rhombohedral Al3 As5 B1 Sb1 (space group #160) by vdW-DF-cx => density of states within about 0.2 eV of the Fermi level 0.328 states/eV per atom
orthorhombic O4 Sc2 Sr1 (space group #40), +1% (010) biaxial strain, out-of-plane dimension fixed by PBEsol => energy relative to the unstrained cell 1.283 meV/atom, mean in-plane stress, positive in tension 1.206 GPa
monoclinic F3 W1 (space group #12) by r²SCAN+rVV10 => highest zone-centre vibration of the computed cell 606.5 cm⁻¹
hexagonal C1 Si3 (space group #187) by HSE06 => density of states within about 0.2 eV of the Fermi level 0.097 states/eV per atom
monoclinic C1 Mo1 N1 Zr2 (space group #5) by MACE-MPA-0 (machine-learned potential) (remark: without LO-TO splitting) => highest zone-center phonon 515 cm-1
tetragonal Ca1 Ge1 H1 Pt1 (space group #129) by PBEsol => volume 15.7 Å³/atom
orthorhombic Cr1 Fe6 Mo2 Si3 (space group #71) by PBEsol+DMFT => largest lasting moment of a d shell in the paramagnet 1.935 μB, largest instantaneous moment of a d shell 2.613 μB
orthorhombic Ag1 Au1 Se6 Sr2 Y2 (space group #38) by PBEsol => mean electronic relative permittivity 8.286, long-wavelength refractive index (mean over directions) 2.878